Computed values

formula, case, method, remark, result
"methylated amorphous SiO2 (a model of SiOCH), with 2.8 Si-CH3 and 1.4 OH per nm², carrying the product of O-H* + MoOCl4 → O-MoOCl3* + HCl", "H2 adsorbed, 1.45 nm² cell", transition-state theory on r2SCAN+rVV10, not checked against measurements; one patch of a glass that a learned potential made; the reference surface relaxed to a lower form; the slab may have a lower form, log10 of the prefactor of molecular desorption in s⁻¹ (250 °C) 12.4; log10 of the rate constant of molecular desorption in s⁻¹ (150 °C) 12.6; log10 of the rate constant of molecular desorption in s⁻¹ (250 °C) 12.6; log10 of the rate constant of molecular desorption in s⁻¹ (350 °C) 12.6; log10 of the rate constant of molecular desorption in s⁻¹ (450 °C) 12.5
the reaction Ti(CH2)Cl3* → TiCl3* + CH2* on N/Ti-terminated TiN(100), -, r2SCAN+rVV10//rev-vdW-DF2, the same calculation in rev-vdW-DF2 missed its lab check; an earlier saddle may be higher, activation barrier from the adsorbed reactant 2.24 eV